Simulation summary

PBEsol run on clean AlN(10-10), band of the bend of NH bonded to three Al (2 modes per cell) at the reacting site after the step N2H4(g) → N2H3* + H* (at two bonded surface atoms (bare Al and bare N)), 1.2 nm² cell (remark: the product may have lower forms) finished: intensity-weighted harmonic frequency ΣI_iω_i/ΣI_i = 852 cm-1
transition-state theory with Eckart tunneling on CCSD(T)//ωB97X-D3(BJ) run on gas-phase reaction between BBr₃ and CH₃ yielding BBr₂ and CH₃Br by abstraction (remark: this method's rates of abstraction were about tenfold off measurements; its basis overbinds saddles with such heavy atoms, so the barrier is probably too low) finished: log₁₀ of the rate coefficient in cm³ molecule⁻¹ s⁻¹ at 100 °C in the high-pressure limit = -29.2, log₁₀ of the rate coefficient in cm³ molecule⁻¹ s⁻¹ at 200 °C in the high-pressure limit = -25.7, log₁₀ of the rate coefficient in cm³ molecule⁻¹ s⁻¹ at 300 °C in the high-pressure limit = -23.5, log₁₀ of the rate coefficient in cm³ molecule⁻¹ s⁻¹ at 400 °C in the high-pressure limit = -21.9
LAK run on V_O in W(110)/a-Al₂O₃/W(110), in a-Al₂O₃, 8.4 Å from the outermost atomic plane of the electrode at interface 2, coordinated by 3 Al, 8.8×10¹³ cm⁻² (remark: one site in one model; includes a wider rearrangement of the stack; a lone defect's would differ; not checked against measurements) finished: E^f at EF of the metal electrode, vs. O₂ molecules = 6.72 eV, E_scav(O), this site → interstitial in the electrode interior (negative = exothermic) = 7.46 eV, O transfer energy from this site to the nearer interface (negative = favourable) = 2.53 eV
RPBE//rev-vdW-DF2 run on reaction MoCp(CO)2(NO)* → Mo(CO)2(NO)* + (Cp)* on Mo(321) precovered with 1.8 (Cp) per nm², supercell area of 1.67 nm² (remark: the barrier may be far too high, as the path may not begin at the reactant's lowest pose; the clean surface's value is doubtful) finished: ΔETS relative to the clean surface (gas-phase reference for both) = 1.87 eV
RPBE//r2SCAN+rVV10 run on pristine W(110), pentanenitrile adsorbed, surface cell area 1.13 nm² (remark: not checked against measurements) finished: energy change on adsorption of the intact molecule (negative if bound) = -2.25 eV
one-shot HSE06 on r2SCAN+rVV10 orbitals and geometries run on free-standing HfO₂ slab (parent phase: polar orthorhombic Pca21, orientation: (001), cation layers: 12), Ps along c, 1×2 surface mesh, O²⁻ added to and removed from the positive and negative faces respectively, 1 each per 52 Å² cell (remark: not checked against measurements; the k-mesh can miss a band edge) finished: IP of the P+ surface = 8.33 eV, ionization energy (IE) at the face with negative polarization charge = 8.28 eV, E_vac − E_CBM at the positive polar face = 3.36 eV, E_vac − E_CBM at the negative polar face = 3.32 eV, calculated band gap Eg (counting any surface states) = 5.0 eV
PBE0-D3(BJ)//ωB97X-D3(BJ) run on dissociative electron attachment to gas-phase CrOF yielding O⁻ and CrF (remark: not checked against measurements) finished: thermochemical threshold at 0 K = 3.43 eV
r2SCAN run on H interstitial in 2:2:1 (In:Ga:Zn) amorphous In-Ga-Zn oxide, q = -1, d(H–Ga) = 1.58 Å, d_min(H···O) = 2.68 Å (remark: a learned potential made the glass; this method's wavenumbers just missed their lab check) finished: highest H vibrational frequency in the harmonic approximation = 1770 cm-1, H Bader charge = -0.43 e
rev-vdW-DF2 run on NiF₂(a) → NiF(a) + F(a) on NiSi(111)-Ni/Si (remark: this method puts whole depositions too far uphill; a bond is so stretched that an adsorbate may be little more than its pieces) finished: ΔE_rxn (species adsorbed separately) = -1.18 eV
LAK + Boltzmann transport with a constant mean free path run on VRh in P4/mmm, r2SCAN structure (remark: the same calculation in r2SCAN missed its lab check; the lattice has imaginary phonons at 295 K in one or more functionals) finished: ordinary Hall coefficient R0 at 295 K in a weak field parallel to a (negative for electron-like carriers) = 0.955 ×10⁻¹⁰ m³/C, RH (ordinary, B → 0, B ∥ c, T = 295 K, negative if electron-like) = 0.438 ×10⁻¹⁰ m³/C, directionally averaged low-field Hall coefficient R0 at T = 295 K = 0.783 ×10⁻¹⁰ m³/C
rev-vdW-DF2//r2SCAN+rVV10 run on α-cristobalite SiO2(101) with 4.9 single silanols per nm², reaction O-W(NtBu)2(NMe2)* + H2O → O-W(NtBu)2(OH)* + HNMe2 (co-reactant's ligand exchange; following O-H* + W(NtBu)2(NMe2)2 → O-W(NtBu)2(NMe2)* + HNMe2; the grafted W is bonded to one O of the surface), 1.63 nm² cell (remark: not checked against measurements) finished: adsorption energy prior to reaction, negative for binding = -0.70 eV, E_rxn (separated products vs. separated reactants) = 0.17 eV, reaction energy at the most stable site found, from separated reactants to separated products = 0.02 eV, product-complex energy relative to the separated reactants (products adsorbed, not yet desorbed) = -0.67 eV, desorption energy of the gaseous product = 0.83 eV
LDA run on rutile TiO₂ with 2 Ti replaced by Ga and 1 oxygen vacancy in a supercell of 8 formula units, single-domain (101) thin film coherent with SnO₂, at 0 K and constant strain, energetically preferred among sampled configurations, P1 structure, axes of the rutile parent cell (remark: the same calculation in r2SCAN+rVV10 missed its lab check; for one orientation of the dopants; the cell is polar, so this may be a frozen ferroelectric's response; undoped rutile TiO2 comes out much too soft) finished: smallest principal component of the static permittivity tensor = 51.9, intermediate principal static relative permittivity = 66.6, largest principal component of the total (electronic + ionic) static dielectric tensor = 98.0
r2SCAN+rVV10//rev-vdW-DF2 run on the reaction Zn(Me-amd)* → Zn* + Me-amd* on Ir(111), Me-amd: N,N'-dimethylacetamidinate (remark: the same calculation in rev-vdW-DF2 missed its lab check; no saddle was found on the path; the top lies below the separated reactants or products) finished: peak energy of the proposed reaction pathway with respect to the adsorbed reactant = -0.01 eV
r2SCAN+rVV10 on rescaled PBEsol geometries run on Ru in P6₃/mmc, hexagonal, C atom adsorption on the (0001) surface, non-reconstructed (011̄9) stepped surface, terraces of average width 10.5 Å bounded alternately by A and B steps, for the densely packed B step with triangular microfacets, C line density 1/(8.1 Å) along the step (remark: not checked against measurements) finished: terrace-to-step segregation energy (lowest-energy site on each, positive for enrichment at steps) = -0.28 eV, shift in step-edge energy per unit length for terrace-to-step transfer of carbon = 34 meV/Å, log₁₀ of the step/terrace Boltzmann population ratio per site at 25 °C (lowest-energy site of each, dilute limit) = -4.7, log₁₀ of the step/terrace Boltzmann population ratio per site at 200 °C (lowest-energy site of each, dilute limit) = -2.9, log₁₀ of the step/terrace Boltzmann population ratio per site at 400 °C (lowest-energy site of each, dilute limit) = -2.1
PBE0-D3(BJ) run on gaseous BCl2(NSi2H6), NSi2H6: disilylamido finished: magnitude of the dipole moment = 1.55 D, HOMO eigenvalue = -8.49 eV, calculated frontier orbital energy gap = 7.72 eV, zero-point vibrational energy = 169.5 kJ mol⁻¹, S°(298 K) = 387 J/(mol K), strongest infrared absorption peak, harmonic wavenumber = 1342 cm-1
binary-encounter-Bethe (BEB) theory on Hartree-Fock orbitals with an ωB97M-V threshold run on gaseous Ta(NH2)5, name: pentaamidotantalum (remark: not checked against measurements; Hartree-Fock's electronic state may differ from DFT's) finished: total electron ionization cross section at 70 eV = 17.6 Å², total electron ionization cross section at 100 eV = 17.3 Å², total electron ionization cross section at 200 eV = 14.0 Å², total electron ionization cross section at 500 eV = 8.32 Å², total electron ionization cross section at 1000 eV = 5.08 Å²